Calculated properties

With GAM, we obtain for Co4Pt4Ni (I4/mmm) a DOS within ~0.2 eV of E_F of 1.037 states/eV per atom, a spin polarization near E_F of -68.00 % and a maximum local spin moment of 2.027 μ_B.
Calculations on V_La^0 in CaLa2Si2 (P4/mbm) (30-atom cell, from the pure elements) with PET-MAD-S 1.6 (machine-learned potential) yield a defect formation energy of 2.95 eV.
Calculations on Sc2Te3 (Fddd) with HSE06 yield a calculated bandgap of 0.68 eV.
With r2SCAN, we obtain for Ta5Co (Cmmm) a mean atomic volume of 16.7 Å³/atom.
Calculations on a (100)-cut slab of Ag8Ge (about 9 Å thick, with Zn for the outermost Ag) with HSE06 yield a DOS within ~0.2 eV of E_F of 0.217 states/eV per atom.
Calculations on the (001) surface of monoclinic Y2O3 (C2/m) (22.5 Å film) with r²SCAN+rVV10 yield a surface formation energy of 2.67 J/m2. As measured, Y2O3 (monoclinic, C2/m) has a mean surface energy of 2.78 J/m² (surface enthalpy).
With PBEsol, we obtain for LiPrO2 (P21/c) a mean atomic volume of 11.9 Å³/atom.
With HSE06+D3, we obtain for Y2CBr2 (C2/m) a calculated bandgap of 1.61 eV.
Calculations on BaMg2Sb2 (C2/c) with PBEsol yield a cell length a of 11.40 angstrom, a b lattice parameter of 8.371 angstrom and a length of lattice vector c of 8.077 angstrom.
With PBE0+SOC, we obtain for In2CS (P-4m2) a C44 of 47.11 GPa, a Voigt-Reuss-Hill Poisson ratio ν_VRH of 0.301, a speed of sound (longitudinal, polycrystalline) of 5.120 km/s, a shear sound speed (polycrystalline) of 2.730 km/s and a θ_D^el of 331.4 K.
Calculations on Mg2Sc2Zr(001) surface (I4/mmm) (11.0 Å film) with LDA yield a work function of 3.22 eV.
With r²SCAN+D3(BJ), we obtain for Zr2VTe6 (C2/m) a magnetization M of 0.19 μ_B/atom.
With r²SCAN+SOC, we obtain for Rh5Zn4Si(110) surface (P4/mmm) (4.2 Å film) (remark: doubtful: it includes the strain energy of another functional's geometry) a surface formation energy of 1.88 J/m2.
Calculations on TaNb3Au8 (Immm) with r2SCAN yield a volumetric mass density of 16.39 g/cc, an average distance from each atom to its closest neighbor of 2.703 angstrom, a cell length a of 4.657 angstrom, a b lattice parameter of 8.069 angstrom, a length of lattice vector c of 10.97 angstrom and an average nearest-neighbor distance around Nb (CN = 14) of 2.979 angstrom.
With PBEsol, we obtain for K3Ag3SbAs (R3m) a mean atomic volume of 28.4 Å³/atom.
With r2SCAN, we obtain for Na_Sn^0 in Na2MnSnBr6 (R3) (40-atom cell) a mean outward displacement of first-shell atoms from the defect site of 0.011 angstrom and a maximum host-atom displacement of 0.132 angstrom.
With HSE06, we obtain for Y3ZnN(100) surface (Cmcm) (5.3 Å film) a DOS within ~0.4 eV of E_F of 0.695 states/eV per atom.
With HSE06, we obtain for KGeF2Cl(010) surface (P21/m) (11.7 Å film) a surface formation energy of 0.10 J/m2.
Calculations on Pd6CuGa (P4/mmm) with r2SCAN yield a DOS within ~0.4 eV of E_F of 0.839 states/eV per atom.
Calculations on Fe9PtPd2 (P-3m1) with PBEsol yield a mean atomic volume of 12.3 Å³/atom.
With HSE06, we obtain for BiF3 (Pnma) a calculated maximum gap around the Fermi energy of 5.981 eV and a calculated E_LUMO − E_HOMO of 5.981 eV.
Calculations on Zn substituting for Ge (6-fold site) in Ta10Ge7 (P-31m) (1 in 14) with PBEsol yield a DOS within ~0.4 eV of E_F of 0.464 states/eV per atom.
Calculations on Mn_In in monoclinic InNbO4 (1 in 4) with r2SCAN yield a total spin moment m_s of the cell of 4 μ_B and a maximum local spin moment of 3.481 μ_B.
Calculations on Sr2ScO3Cl (P4/nmm) with r2SCAN yield a mean atomic volume of 16.9 Å³/atom.
With r²SCAN+rVV10, we obtain for MgHf2S4(001) surface (C2/m) (16.4 Å film) a work function of 5.14 eV.
Calculations on the (11-20) surface of Ti2AgAl3 (P3m1) (5.8 Å film) with PBEsol yield a surface formation energy of 1.44 J/m2.
With SCAN, we obtain for B4AlP3As2 (Imm2) (remark: doubtful: it includes the strain energy of another functional's geometry) a heat of formation of -0.27 eV per atom.
Calculations on Mn2SnF6(11-20) surface (P-31m) (5.5 Å film) with HSE06 yield a surface formation energy of 0.23 J/m2.
With HSE06, we obtain for CsKNa2TeSe (Pm) an average nearest-neighbor distance around Te (CN = 4) of 3.122 angstrom and an average nearest-neighbor distance around Se (CN = 4) of 2.985 angstrom.
With r2SCAN, we obtain for a (001) film of Pt4NiCu4 (about 7 Å thick (on the ordered crystal's own axes), with Ag for the outermost Cu) a work function of 4.90 eV.
Calculations on In_Ge (9-fold site) in NiCo2Ge2 (Pmma) (1 in 12) with PBEsol yield a DOS within ~0.4 eV of E_F of 0.765 states/eV per atom.
Calculations on Zr2FeIn(110) surface (P4/mmm) (8.9 Å film) with PBEsol yield a magnetization M of 0.00 μ_B/atom.